{"formula": "amorphous InZnO_x (In/Zn = 2/1)", "case": "In atom (bonded to 6 O; 3.48 Å from the defect) at an O vacancy holding one H (charge +1; as H on metal; the missing O was bonded to 1 In and 2 Zn; nearest metals Zn at 1.9 Å, In at 1.9 Å, Zn at 2.4 Å, In at 3.4 Å and In at 3.5 Å)", "xc": "LAK on r2SCAN geometries", "remark": "such values missed their lab check, which had only other elements; a learned potential made the glass", "¹¹⁵In quadrupolar coupling constant C_Q [MHz]": -135}
{"formula": "In-Ga-Zn oxide (amorphous, 3:2:1 metal atomic ratio)", "case": "In atom (bonded to 6 O; 2.39 Å from the defect) at interstitial H (charge -1; as a hydroxyl; nearest metals In at 2.4 Å, Zn at 2.4 Å, In at 2.5 Å, Ga at 2.6 Å and In at 3.1 Å)", "xc": "LAK on r2SCAN geometries", "remark": "such values missed their lab check, which had only other elements; a learned potential made the glass; metals trap two of the electrons, and in HSE06 such forms are almost never as stable as charge +1", "¹¹⁵In quadrupolar coupling constant C_Q [MHz]": -219}